Simulation summary

CrAl4 in Im-3m, cubic by DFT-PBEsol -> B_0 94 GPa
wurtzite GaN in P63mc by DFT (r2SCAN) -> B_0 197 GPa [lab value: bulk modulus 187 GPa (wurtzite, high-pressure X-ray diffraction)]